First-principles data

compound	space group	system	theory	remark	result	measured
K4Au4SnPb	C2	-	HSE	-	electronic density of states near the Fermi level (within about 0.2 eV) 0.204 states/eV per atom	-
PbHg3Te4	Amm2	-	GGA-PBEsol	-	electronic density of states near the Fermi level (within about 0.2 eV) 0.243 states/eV per atom	-
Ti5Mo4	P-3m1	+2.4% biaxial strain in the (10-10) plane, other dimensions held	r²SCAN	-	electronic density of states near the Fermi level (within about 0.2 eV) 1.127 states/eV per atom; average in-plane stress (σxx + σyy)/2 (tensile > 0) 7.866 GPa	-
Zr4GaSnC2	P-6m2	-	SG4	-	electronic density of states near the Fermi level (within about 0.2 eV) 0.300 states/eV per atom	-
Ni2AuSn	F-43m	-	LDA (VWN)	-	electronic density of states near the Fermi level (within about 0.2 eV) 0.604 states/eV per atom; mean Fermi velocity ⟨vF⟩ 5.956 10⁵ m/s	-
Zr5Ru4In	P4/mmm	-1.2% uniaxial strain along [100]	HSE	doubtful	electronic density of states near the Fermi level (within about 0.2 eV) 0.272 states/eV per atom	-
Ti3TaNb2GeSi2	Amm2	-	mTASK	-	electronic density of states near the Fermi level (within about 0.2 eV) 0.648 states/eV per atom	-
BaPdS2O	Cmcm	-	GGA-PBEsol	-	electronic density of states near the Fermi level (within about 0.2 eV) 0.489 states/eV per atom	-
Sc2Ru6B	Fm-3m	-	r2SCAN-L	-	electronic density of states near the Fermi level (within about 0.2 eV) 1.281 states/eV per atom	-
Sc5Co4Sb	P4/mmm	-	r²SCAN	-	electronic density of states near the Fermi level (within about 0.2 eV) 0.421 states/eV per atom; spin polarization near EF 12.94 %; max. atomic spin moment ms 1.278 μ_B	-
Ge4SiC	P3m1	at 15 GPa	GAM	-	electronic density of states near the Fermi level (within about 0.2 eV) 0.143 states/eV per atom	-
CaAs	P63/mmc	started as NiAs type	r2SCAN+D3(BJ)	-	electronic density of states near the Fermi level (within about 0.2 eV) 0.754 states/eV per atom; mean Fermi velocity ⟨vF⟩ 4.700 10⁵ m/s	-
MgAl2N	P6_3/mmc	-	MVS	doubtful	electronic density of states near the Fermi level (within about 0.2 eV) 0.192 states/eV per atom	-
LaPbBi2	P4/mmm	-	LDA (VWN)	doubtful	electronic density of states near the Fermi level (within about 0.2 eV) 0.647 states/eV per atom; mean Fermi velocity ⟨vF⟩ 6.524 10⁵ m/s	-
nickel monosilicide (NiSi)	Pmmn	-	vdW-DF-cx	-	electronic density of states near the Fermi level (within about 0.2 eV) 0.276 states/eV per atom; mean Fermi velocity ⟨vF⟩ 5.875 10⁵ m/s	-
zirconium monosulfide (ZrS)	P4/nmm	-3% biaxial strain in the (110) plane	GGA-PBEsol	-	electronic density of states near the Fermi level (within about 0.2 eV) 0.606 states/eV per atom; mean Fermi velocity ⟨vF⟩ 5.431 10⁵ m/s; strain energy 38.11 meV per atom; average in-plane stress (σxx + σyy)/2 (tensile > 0) -12.74 GPa	-
ordered HfTe0.5Se0.5	P-6m2	-	r²SCAN	-	electronic density of states near the Fermi level (within about 0.2 eV) 0.296 states/eV per atom; mean Fermi velocity ⟨vF⟩ 4.390 10⁵ m/s	-
ordered FeS0.25Te0.75	P4mm	+4.5% biaxial strain in the (001) plane, other dimensions held	DFT-LDA	-	electronic density of states near the Fermi level (within about 0.2 eV) 0.836 states/eV per atom; spin polarization near EF 14.71 %; max. atomic spin moment ms 2.164 μ_B	-
FePt2Co	Pmmm	-	HISS	doubtful: the cell isn't fully relaxed	electronic density of states near the Fermi level (within about 0.2 eV) 0.220 states/eV per atom; spin polarization near EF -23.52 %; max. atomic spin moment ms 3.587 μ_B	-
Fe2MnNi	Fm-3m	on the lattice of Fe2MnPt	PBEsol+SOC	-	electronic density of states near the Fermi level (within about 0.2 eV) 1.243 states/eV per atom; max. atomic spin moment ms 2.917 μ_B; largest magnitude of the atomic orbital moment μL 0.086 μ_B	-
TiAg3	Fm-3m	-	TPSS	-	electronic density of states near the Fermi level (within about 0.2 eV) 0.932 states/eV per atom; mean Fermi velocity ⟨vF⟩ 3.062 10⁵ m/s	-
ZrTiVN3	P3m1	-4.5% biaxial strain in the (11-20) plane	GGA-PBEsol	-	electronic density of states near the Fermi level (within about 0.2 eV) 0.541 states/eV per atom; strain energy 75.47 meV per atom; average in-plane stress (σxx + σyy)/2 (tensile > 0) -28.02 GPa	-
UNiP2	P4/nmm	-	BEEF-vdW	-	electronic density of states near the Fermi level (within about 0.2 eV) 1.128 states/eV per atom; spin polarization near EF 66.29 %; max. atomic spin moment ms 1.707 μ_B	-
post-perovskite iron(III) oxide	Cmcm	-	DFT-LDA	-	electronic density of states near the Fermi level (within about 0.2 eV) 1.217 states/eV per atom; spin polarization near EF -45.74 %; max. atomic spin moment ms 3.641 μ_B	Fe2O3 (α, corundum, R-3c): ordered moment 5 μB (for Fe)
Ba2LuWO6	C2/m	on the lattice of Ca2LuWO6	HSE	-	electronic density of states near the Fermi level (within about 0.2 eV) 0.171 states/eV per atom	-
Ag8Si	I4/mmm	-	WC	doubtful: the k-mesh, or the interpolation on it, may be too coarse	electronic density of states near the Fermi level (within about 0.2 eV) 0.257 states/eV per atom	-
Sr2TiBiSe6	R-3	-	GGA-PBEsol	doubtful: the average over energy may be far from the value at the Fermi level itself, and can even change the other way	electronic density of states near the Fermi level (within about 0.2 eV) 0.546 states/eV per atom	-
TiMo2Se6	P3m1	-	rev-vdW-DF2	-	electronic density of states near the Fermi level (within about 0.2 eV) 0.192 states/eV per atom	-
PtCu5Al	R3m	-	HSE	-	electronic density of states near the Fermi level (within about 0.2 eV) 0.279 states/eV per atom	-
B20 chromium monogermanide	-	-3% biaxial strain in the (001) plane, other dimensions held	GGA-PBEsol	-	electronic density of states near the Fermi level (within about 0.2 eV) 1.000 states/eV per atom; spin polarization near EF 18.06 %; max. atomic spin moment ms 0.534 μ_B; average in-plane stress (σxx + σyy)/2 (tensile > 0) -15.31 GPa	-
Ti2Co3Al	P4/mmm	-	TPSS	-	electronic density of states near the Fermi level (within about 0.2 eV) 0.513 states/eV per atom; spin polarization near EF 73.06 %; max. atomic spin moment ms 1.051 μ_B	-
ordered TaW0.5Mo2.5	I4/mmm	-	r2SCAN+SOC	-	electronic density of states near the Fermi level (within about 0.2 eV) 0.471 states/eV per atom	-